Computed values

## Zr5SiSb3 in P63/mcm, r2SCAN-relaxed structure
DFT (PBEsol) results
average Fermi velocity: 3.59 ×10⁵ m/s

## gas-phase reaction Al(EtCp)Cl2 → AlHCl2 + cyclo[C(CHCH3)CHCHCHCH]
rev-vdW-DF2//PBE0-D3(BJ) results
remark: the same calculation in ωB97M-V missed its lab check on main-group barriers; the saddle lies below the separated products; a bond opens before this saddle, over an unknown barrier
ΔH‡(298 K), single step: 152.7 kJ mol⁻¹

## zinc blende CoN
RPBE//rev-vdW-DF2 results
remark: not checked against measurements; has imaginary modes
formation free energy at 200 °C including harmonic vibrational contributions, with solid Co and N2 gas at 1 bar as reference states: 0.467 eV per atom
formation free energy at 300 °C including harmonic vibrational contributions, with solid Co and N2 gas at 1 bar as reference states: 0.508 eV per atom
formation free energy at 400 °C including harmonic vibrational contributions, with solid Co and N2 gas at 1 bar as reference states: 0.547 eV per atom

## CH3N(CH2)CHCH(CH3)O adspecies on the Si termination of NiSi2(111)
optB88-vdW//rev-vdW-DF2 results
remark: the same calculation in rev-vdW-DF2 missed its lab check
formation energy w.r.t. CH4(g) + NH3(g) + H2O(g) + H2(g): 3.39 eV

## corundum-type Ga2O3, gadolinium atom occupying a gallium lattice site (Gd_Ga)
hybrid DFT (HSE06) results
remark: the carriers may be the host's own; a charge may not be stable
highest thermodynamically stable charge state: 2 e

## non-crystalline In–Ga–Zn oxide with [In]:[Ga]:[Zn] = 3:1:2, 18 O atoms (those within 4 Å of the defect) at an O vacancy holding two H (charge 0; as two H on metals; the missing O was bonded to 2 In, 1 Ga and 1 Zn; nearest metals In at 2.1 Å, In at 2.1 Å, Ga at 2.3 Å, Zn at 2.8 Å and Ga at 3.3 Å)
DFT (r2SCAN) results
remark: not checked against measurements; a learned potential made the glass; includes a lasting rearrangement of the glass
mean initial-state ΔE_B(O 1s) relative to the same atoms with no defect: 0.02 eV

## non-crystalline In–Ga–Zn oxide with [In]:[Ga]:[Zn] = 1:3:6, O atom (bonded to 1 Ga and 3 Zn; 2.46 Å from the defect) at an O vacancy (charge 0; the missing O was bonded to 1 Ga and 2 Zn; nearest metals Ga at 1.5 Å, Zn at 1.6 Å, Zn at 2.6 Å, Ga at 2.9 Å and Zn at 3.7 Å)
DFT (r2SCAN) results
remark: not checked against measurements; a learned potential made the glass; includes a lasting rearrangement of the glass; with the core hole its sign may differ
initial-state O 1s binding energy relative to the average for oxygen in the defect-free film: -0.09 eV
initial-state ΔBE(O 1s) vs. the same atom without the defect: -0.15 eV

## non-crystalline In–Ga–Zn oxide with [In]:[Ga]:[Zn] = 3:1:1, O atom (neighbours Ga at 1.89 Å (which has 4 O), Zn at 1.91 Å (5 O), In at 2.11 Å (5 O), In at 2.29 Å (5 O)), quenched sample no. 4, free of defects, convolved with a 1 eV broadening function, energies calibrated on the observed peak of ZnO
LAK with a full core hole on r2SCAN geometries results
remark: such values missed their lab check; a learned potential made the glass
O K-edge absorption onset at a cross section of 0.25 Mb: 532.60 eV
center of gravity of the O K-edge absorption from 528 to 548 eV: 538.45 eV
E_peak of the O K-edge absorption (single peak): 536.6 eV

## hexagonal La2O3 in P-3m1, Ta on La's site
DFT (r2SCAN) results
Bader charge of the Ta atom in charge state +2: 3.00 e
Bader charge of the Ta atom in charge state +1: 2.49 e
Bader charge of the Ta atom in charge state 0: 1.95 e
Bader charge of the Ta atom in charge state -3: 1.00 e
Bader charge of the Ta atom in charge state -4: 0.80 e

## bixbyite In2O3 in Ia-3, Al on In's site next to C on O's site, charge +4, C1 symmetry, local vibrational mode: the 2nd highest of 7 found about its light atoms, mainly a stretch of O-C
HSE06 at r2SCAN's lattice results
remark: its lab check passed, but had no case like this; further local modes may be missing
vibrational frequency in the harmonic approximation: 1440 cm⁻¹

## a-SiO2 (4.1 OH/nm²), bis(cyclopentadienyl)ruthenium adsorbed on a full inhibitor layer of acetic acid (bound by AcOH + OH* → C2H3O2* + H2O; 3.4 per nm²), less one molecule per cell,, surface cell area 1.45 nm²
r2SCAN+rVV10 results
remark: not checked against measurements; one patch of a glass that a learned potential made; the slab has a lower form
non-dissociative adsorption energy (negative if bound): -0.61 eV

## the gas-phase dissociative ionization e⁻ + Mg(NEtMe)(OH) → Mg(OH) + NEtMe⁺ (rearranged) + 2 e⁻
B2GP-PLYP-D3(BJ)//ωB97X-D3(BJ) results
remark: not checked against measurements
reaction threshold energy from thermochemistry at 0 K: 8.07 eV

## β-SiC, cadmium atom occupying a carbon lattice site (Cd_C)
DD-RSH-CAM results
remark: a lower state may be missing
zero-phonon line for electron capture in charge state +3: 1.25 eV
lattice reorganization energy λ (e⁻ capture, initial q = +3): 0.16 eV
peak photon energy emitted if electron capture by the +3 charge state is radiative: 1.09 eV
full width at half maximum of the emission band at room temperature for electron capture at charge +3: 0.21 eV

## a-In-Zn-O (cation ratio In:Zn = 1:5), Zn atom (bonded to 5 O; 3.96 Å from the defect) at interstitial H (charge -1; as H on metal; nearest metals Zn at 1.7 Å, Zn at 1.7 Å, In at 2.7 Å, In at 3.0 Å and Zn at 3.0 Å)
DFT (r2SCAN) results
remark: such values missed their lab check; a learned potential made the glass; usually not the lowest form at this charge; the sign means little, as η is near 1
zinc-67 quadrupolar coupling C_Q: 20.1 MHz
quadrupolar asymmetry: 0.92

## Ni(CO)4 on an initially clean (110) surface of NiAl, associative (non-dissociative) adsorption at 1.08 nm⁻²
r2SCAN+rVV10 in VASP results
remark: this method missed its lab check; partly dissociated, with a bond stretched by over 18%; at best metastable, as a reacted form is lower in r2SCAN+rVV10
adsorbate binding energy E_b (more negative = stronger binding): -2.06 eV

## a free-standing (112) film of 8 cation layers cut from tetragonal (P42/nmc) Hf0.5Zr0.5O2, indexed on a 3.6 × 3.6 × 5.2 Å cell, Hf and Zr in alternate planes, with 1 × (O replaced by 2 Cl) on each face per 37 Å² cell
LDA on r2SCAN+rVV10 geometries results
remark: not checked against measurements
ΔE_bulk of the parent phase relative to the m-phase (P21/c): 84.7 meV per cation